Simulation summary

a free-standing (111) film of 2 cation layers cut from polar orthorhombic (Pca21) Hf0.5Zr0.5O2, polar axis c, Hf and Zr in alternate planes, with 1 × (OH⁻ added on the positive face and H⁺ added on the negative face) per 45 Å² cell by r²SCAN+rVV10 (remark: not checked against measurements; sensitive to the arrangement of H; the k-mesh can miss a band edge) => ionization energy at the positive polar face 6.62 eV, IP on the negative side of the polarization 6.23 eV, electron affinity of the positive polar surface 2.51 eV, electron affinity (EA) on the face with negative polarisation charge 2.12 eV, calculated band gap (counting any surface states) 4.11 eV
free-standing HfO2 slab (parent phase: polar orthorhombic Pca21, orientation: (111), cation layers: 5), polar axis ∥ c, biaxial strain ε = +1.5%, uncapped by one-shot HSE06 on r²SCAN+rVV10 orbitals and geometries (remark: not checked against measurements; the k-mesh can miss a band edge) => ionization energy at the positive polar face 6.02 eV, IP on the negative side of the polarization 7.84 eV, electron affinity of the positive polar surface 1.89 eV, electron affinity (EA) on the face with negative polarisation charge 3.71 eV, calculated band gap (counting any surface states) 4.13 eV
free-standing (100) film of 8 cation layers cut from body-centred tetragonal (P42/mnm) ZnO, Miller indices referred to a 5.5 × 5.5 × 3.3 Å cell, clean surface by one-shot HSE06 on r²SCAN+rVV10 orbitals and geometries (remark: not checked against measurements; the k-mesh can miss a band edge) => mean IE of the two faces 6.95 eV, electron affinity averaged over both surfaces 4.42 eV, calculated band gap (counting any surface states) 2.53 eV
free-standing (112)-oriented anatase TiO2 film (I41/amd, 6 cation layers thick), under +2% biaxial strain, clean surfaces by HSE06 on r²SCAN+rVV10 geometries (remark: this method missed its lab check; the k-mesh can miss a band edge) => mean bulk-based ionization potential (IP) of the top and bottom surfaces 8.91 eV
a free-standing (100) film of 6 cation layers cut from monoclinic (P21/c) ZrO2, with 2 NH3 taken up on each face per 28 Å² cell by r²SCAN+rVV10 (remark: the same calculation in HSE06 missed its lab check; sensitive to the arrangement of H; the k-mesh can miss a band edge) => mean bulk-based ionization potential (IP) of the top and bottom surfaces 4.50 eV
free-standing Hf0.5Zr0.5O2 slab (parent phase: polar orthorhombic Pca21, orientation: (001), cation layers: 6), polar axis c, Hf and Zr in alternate planes, 1×2 cell, with 2 × (OH⁻ added on the positive face and H⁺ added on the negative face), doped with 1 Sr for Hf and 1 O vacancy per 53 Å² cell, dopants in the middle layers by r²SCAN+rVV10 (remark: not checked against measurements; the doped film is only metastable; sensitive to the arrangement of H; the k-mesh can miss a band edge) => ionization energy at the positive polar face 6.47 eV, IP on the negative side of the polarization 5.93 eV, electron affinity of the positive polar surface 2.47 eV, electron affinity (EA) on the face with negative polarisation charge 1.93 eV, calculated band gap (counting any surface states) 4.00 eV
a free-standing (001) film of 6 cation layers cut from polar orthorhombic (Pca21) HfO2, polar axis c, 1×2 cell, with 2 × (OH⁻ added on the positive face and H⁺ added on the negative face), doped with 1 Al for Hf and 1 interstitial H per 52 Å² cell, dopants in the outermost cation layer at the polarization's negative face by r²SCAN+rVV10 (remark: not checked against measurements; sensitive to the arrangement of H; the k-mesh can miss a band edge) => ionization energy at the positive polar face 6.66 eV, IP on the negative side of the polarization 6.78 eV, electron affinity of the positive polar surface 2.36 eV, electron affinity (EA) on the face with negative polarisation charge 2.47 eV, calculated band gap (counting any surface states) 4.31 eV
freestanding Al2O3 thin film with (001) surfaces and 6 cation layers derived from the bulk θ structure (C2/m), indexing cell 11.8 × 2.9 × 5.6 Å, surface cell 2×1, H2O coverage per face: 5 per 34 Å² by one-shot HSE06 on r²SCAN+rVV10 orbitals and geometries (remark: not checked against measurements; some molecules are loosely bound and turn easily; sensitive to the arrangement of H; the k-mesh can miss a band edge) => mean IE of the two faces 7.29 eV, electron affinity averaged over both surfaces 0.81 eV, calculated band gap (counting any surface states) 6.47 eV
free-standing (100)-cut slab of CaF₂-type CeO2 (Fm-3m) containing 6 cation planes, 29 Å² surface cell, 4 H2O added to each of the top and bottom faces by one-shot HSE06 on r²SCAN+rVV10 orbitals and geometries (remark: this method missed its lab check; some molecules are loosely bound and turn easily; sensitive to the arrangement of H; the k-mesh can miss a band edge) => mean bulk-based ionization potential (IP) of the top and bottom surfaces 7.86 eV
(0001)-cut slab of B4 (wurtzite, P63mc) AlN with 6 cationic layers and vacuum on both sides, 2×2 supercell, 2 F⁻ adsorbed on the positive surface and as many H⁺ on the negative surface per 33 Å² cell by r²SCAN+rVV10 (remark: the same calculation in HSE06 missed its lab check; sensitive to the arrangement of H; the k-mesh can miss a band edge) => IE from the bulk valence band edge (P⁺ face) 7.86 eV, depth of the bulk valence band maximum below the vacuum level of the negative polar face 7.35 eV